[DFT (PBEsol)] Ca1 Ge1 Pd1 (010) surface (space group P2₁/c), 11.4 Å thin film: work function φ = 3.54 eV
[HSE06 hybrid DFT] monoclinic LaTaO₄, molybdenum substituting for tantalum, 1-in-4 replacement: calculated largest energy gap near the Fermi level = 1.914 eV, calculated electronic gap between occupied and empty levels = 1.881 eV, cell spin magnetic moment = 1 μ_B, highest spin moment of any atom = 0.817 μ_B
[r2SCAN meta-GGA] In2Ga2Se3Te, neutral Se vacancy (site 3 of 3) in a sheet, 32-atom cell (remark: doubtful): EA = 4.45 eV
[PET-OMat-S (machine-learned potential)] Co5 Ir1 Ti2 V4 (space group Imm2): ΔEf = -0.24 eV per atom
[r2SCAN meta-GGA] C2 P2 Ti3 V1 (11-20) surface (space group P3m1), 7.8 Å thin film: average nearest-neighbor distance ⟨dNN⟩ = 2.127 Å, slab thickness between the outermost nuclei = 6.941 Å, minimum distance between any two atoms = 1.949 Å
[DFT (PBEsol)] ordered CoNiGe₀.₅Si₁.₅ (110) surface (space group Fmm2), 11.0 Å thin film: average DOS within approximately ±0.2 eV of the Fermi level = 0.576 states/eV per atom, highest spin moment of any atom = 0.200 μ_B
[DFT-LDA] Ga1 Mg1 Sc1 (space group P31m), silicon substituting for gallium (next to 6 Mg and 3 Sc), 1-in-9 replacement: average DOS within approximately ±0.4 eV of the Fermi level = 0.545 states/eV per atom
[vdW-DF2] Bi3NbO7 (space group C2221), neutral Bi-on-Nb antisite, 44-atom cell, from the pure elements (remark: doubtful: it includes the strain energy of another functional's geometry): defect formation energy = 9.45 eV
[OFR2] As1 Co1 Ni1 (space group F-43m), palladium substituting for cobalt, 1-in-8 replacement: average DOS within approximately ±0.4 eV of the Fermi level = 0.754 states/eV per atom
[PET-OMat-S (machine-learned potential)] Al1 N1 O1 Zn1 (space group Pca2₁), carbon substituting for nitrogen, 1-in-8 replacement: substitution energy = 4.17 eV
[r2SCAN+SOC] Ag1 In3 Zr5 (space group P6₃/mcm), neutral zirconium vacancy defect (14-fold site), calculated in a cell of 36 atoms: average DOS within approximately ±0.4 eV of the Fermi level = 0.805 states/eV per atom
[HSE06 hybrid DFT] YZn2Ga (space group P63/mmc), (10-10) surface, 11.1 Å film: work function φ = 2.99 eV